Task: estimate the PET-OMAD-S (machine-learned potential) result for Ta$_{2}$O$_{5}$ (Pmmn) (-0.75% uniaxial strain along [010]) (remark: doubtful).
Answer: energy relative to the unstrained cell 0.609 meV/atom and uniaxial stress, positive in tension -1.888 GPa

Q: What does GFN1-xTB (tight binding) give for ordered Ga$_{0.5}$Al$_{0.5}$P (R3m) (+3.6% biaxial strain in the (0001) plane, other dimensions held)?
A: The energy relative to the unstrained cell is 27.63 meV/atom and the mean in-plane stress, positive in tension is 5.133 GPa.

Q: What does GGA-PBEsol give for Sc$_{2}$O$_{2}$Te (I4/mmm) (+2% uniaxial strain along [001])?
A: The energy relative to the unstrained cell is 2.489 meV/atom and the uniaxial stress, positive in tension is 2.702 GPa.

Task: estimate the GGA-PBEsol result for ordered Ba$_{0.25}$Ca$_{0.75}$O (C2/m) (-0.75% biaxial strain in the (010) plane).
Answer: energy relative to the unstrained cell 1.084 meV/atom and mean in-plane stress, positive in tension -1.421 GPa

Q: What does PBE+D3(BJ) give for alpha-Li$_{2}$O (-2% biaxial strain in the (111) plane)?
A: The energy relative to the unstrained cell is 4.116 meV/atom and the mean in-plane stress, positive in tension is -4.439 GPa.

Task: estimate the rev-vdW-DF2 result for GeSb$_{2}$Se$_{2}$Te$_{2}$ (R3m) (+0.8% biaxial strain in the (0001) plane).
Answer: energy relative to the unstrained cell 0.848 meV/atom and mean in-plane stress, positive in tension 0.599 GPa

Task: estimate the MACE-MPA-0 (machine-learned potential) result for ordered Sn$_{0.25}$Si$_{0.25}$Ge$_{0.5}$ (P3m1) (+3% uniaxial strain along [1-100], other dimensions held).
Answer: energy relative to the unstrained cell 6.510 meV/atom and uniaxial stress, positive in tension 2.637 GPa

Q: What does PET-OMAD-S (machine-learned potential) give for 3C-SiC (F$\bar{4}$3m) (+4.5% shear strain between [001] and [110])?
A: The energy relative to the unstrained cell is 14.56 meV/atom and the shear stress is 10.05 GPa.

Task: estimate the GGA-PBE result for ordered Ba$_{0.75}$Sr$_{0.25}$O (Pm$\bar{3}$m) (+0.75% shear strain between [110] and [001]).
Answer: energy relative to the unstrained cell 0.145 meV/atom and shear stress 0.295 GPa

Task: estimate the SevenNet-0 (machine-learned potential) result for rutile SnO$_{2}$ (+2% biaxial strain in the (110) plane, other dimensions held).
Answer: energy relative to the unstrained cell 13.86 meV/atom and mean in-plane stress, positive in tension 8.395 GPa

Q: What does PET-OMat-S (machine-learned potential) give for A7 Sb (+2.4% biaxial strain in the (0001) plane)?
A: The energy relative to the unstrained cell is 9.593 meV/atom and the mean in-plane stress, positive in tension is 1.944 GPa.

Task: estimate the DFT-LDA result for SnGeSi2O8 (Pm) (+2% biaxial strain in the (010) plane).
Answer: energy relative to the unstrained cell 9.494 meV/atom and mean in-plane stress, positive in tension 8.096 GPa

Q: What does r²SCAN give for ZnGeAs$_{2}$ (R3m) (+1.8% shear strain between [1-100] and [0001])?
A: The energy relative to the unstrained cell is 0.757 meV/atom and the shear stress is 0.589 GPa.

Q: What does GGA-PBE give for Pb$_{2}$ZrTiO$_{6}$ (P4mm) (-1.2% biaxial strain in the (100) plane)?
A: The energy relative to the unstrained cell is 2.060 meV/atom and the mean in-plane stress, positive in tension is -1.705 GPa.

Task: estimate the PET-OMAD-S (machine-learned potential) result for a freestanding sheet of As (-1% biaxial strain in its plane).
Answer: energy relative to the unstrained cell 1.468 meV/atom and mean in-plane stress, positive in tension -0.592 N/m

Q: What does PBEsol+D3(BJ)-ATM give for LiOH (P4/nmm) (-2.4% uniaxial strain along [110], other dimensions held)?
A: The energy relative to the unstrained cell is 1.317 meV/atom and the uniaxial stress, positive in tension is -2.170 GPa.